{"compound": "rhombohedral yttrium indium oxide (Y3InO6)", "space_group": "#148", "system": "H at an interstitial site", "method": "DD-RSH-CAM", "(-/+) transition level above the valence band [eV]": 4.79, "(-/+) transition level below the conduction band [eV]": 1.79}
{"compound": "cubic ordered Hg0.75Zn0.25S", "space_group": "#215", "system": "missing Hg atom", "method": "r2SCAN+rVV10 with HSE06 band edges", "remark": "further charges may be stable", "(2+/4+) transition level above the valence band [eV]": 0.28, "(2+/4+) transition level below the conduction band [eV]": 0.77, "(2-/2+) transition level above the valence band [eV]": 0.49, "(2-/2+) transition level below the conduction band [eV]": 0.56}
{"compound": "MgSb2O4", "space_group": "P42/mbc", "system": "interstitial H", "method": "HSE", "(-/+) transition level above the valence band [eV]": 2.83, "(-/+) transition level below the conduction band [eV]": 0.59}
{"compound": "SnNb2O6", "space_group": "C2/c", "system": "Nb vacancy", "method": "r2SCAN with HSE06 band edges", "acceptor ionization energy (-/0) [eV]": 0.71, "(-/0) acceptor level below the conduction band [eV]": 1.79, "(3-/-) transition level above the valence band [eV]": 1.17, "(3-/-) transition level below the conduction band [eV]": 1.33, "(5-/3-) transition level above the valence band [eV]": 1.80, "(5-/3-) transition level below the conduction band [eV]": 0.71}
{"compound": "1T-ZrSe2", "space_group": "P-3m1", "system": "Zr vacancy", "method": "HSE", "(0/2+) transition level above the valence band [eV]": 0.09, "(0/2+) transition level below the conduction band [eV]": 0.87, "(2-/0) transition level above the valence band [eV]": 0.75, "(2-/0) transition level below the conduction band [eV]": 0.21}
{"compound": "tetragonal GeS2 (germanium disulphide)", "space_group": "#137", "system": "substitutional Al impurity at the Ge site", "method": "HSE", "remark": "further charges may be stable", "acceptor ionization energy (-/0) [eV]": 0.54, "(-/0) acceptor level below the conduction band [eV]": 1.72}
{"compound": "monoclinic SrGa2Ge2O8", "space_group": "#14", "system": "substitutional Sb impurity at the Ge site, Wyckoff position 4e at (0.44, 0.7, 0.06)", "method": "r2SCAN with HSE06 band edges", "(0/+) donor level above the valence band [eV]": 3.49, "donor ionization energy (0/+) [eV]": 1.66, "acceptor ionization energy (-/0) [eV]": 3.89, "(-/0) acceptor level below the conduction band [eV]": 1.26}
{"compound": "alpha-PbO2-type GeO2", "space_group": "Pbcn", "system": "Ge vacancy", "method": "r2SCAN with HSE06 band edges", "remark": "further charges may be stable", "(0/+) donor level above the valence band [eV]": 1.61, "donor ionization energy (0/+) [eV]": 2.37, "acceptor ionization energy (-/0) [eV]": 1.82, "(-/0) acceptor level below the conduction band [eV]": 2.16, "(2-/-) double acceptor level above the valence band [eV]": 2.13, "(2-/-) double acceptor level below the conduction band [eV]": 1.85}
{"compound": "Mg3WN4", "space_group": "Pmn21", "system": "interstitial W", "method": "r2SCAN with HSE06 band edges", "(+/2+) double donor level above the valence band [eV]": 2.68, "(+/2+) double donor level below the conduction band [eV]": 2.15, "(0/+) donor level above the valence band [eV]": 3.34, "donor ionization energy (0/+) [eV]": 1.49, "acceptor ionization energy (-/0) [eV]": 3.65, "(-/0) acceptor level below the conduction band [eV]": 1.17}
{"compound": "orthorhombic barium tin sulfide (BaSnS3)", "space_group": "#62", "system": "substitutional La impurity at the Ba site", "method": "HSE", "remark": "further charges may be stable", "(0/+) donor level above the valence band [eV]": 1.65, "donor ionization energy (0/+) [eV]": 0.04}
{"compound": "h-BN", "space_group": "P63/mmc", "system": "B on N's site next to Mg on B's site", "method": "r²SCAN", "remark": "B_N–Mg_B(-3) has rearranged away from the named sites; B_N–Mg_B(-3) may not be converged", "(3-/-) transition level above the valence band [eV]": 4.57}
{"compound": "perovskite YGaO3", "space_group": "Pnma", "system": "Mg on Y's site", "method": "r2SCAN with HSE06 band edges", "acceptor ionization energy (-/0) [eV]": 1.05, "(-/0) acceptor level below the conduction band [eV]": 4.76}
{"compound": "theta-Al2O3", "space_group": "C2/m", "system": "N on O's site next to a vacancy of Al", "method": "HSE", "remark": "N_O–v_Al can rearrange into a lower defect", "(0/+) donor level above the valence band [eV]": 2.45, "donor ionization energy (0/+) [eV]": 4.12, "(2-/0) transition level above the valence band [eV]": 2.66, "(2-/0) transition level below the conduction band [eV]": 3.91}
{"compound": "Y3ScO6", "space_group": "Ia-3", "system": "O vacancy", "method": "HSE", "(+/2+) double donor level above the valence band [eV]": 3.12, "(+/2+) double donor level below the conduction band [eV]": 2.25, "(0/+) donor level above the valence band [eV]": 4.17, "donor ionization energy (0/+) [eV]": 1.20, "acceptor ionization energy (-/0) [eV]": 5.11, "(-/0) acceptor level below the conduction band [eV]": 0.26}
{"compound": "rhombohedral ZnAlAsS", "space_group": "#160", "system": "substitutional O impurity at the As site", "method": "r2SCAN with HSE06 band edges", "remark": "further charges may be stable", "(-/+) transition level above the valence band [eV]": 1.63, "(-/+) transition level below the conduction band [eV]": 0.64}
{"compound": "monoclinic Ca5(BO3)3F", "space_group": "#8", "system": "O self-interstitial", "method": "HSE", "(0/+) donor level above the valence band [eV]": 0.34, "donor ionization energy (0/+) [eV]": 5.70, "(2-/0) transition level above the valence band [eV]": 2.29, "(2-/0) transition level below the conduction band [eV]": 3.75}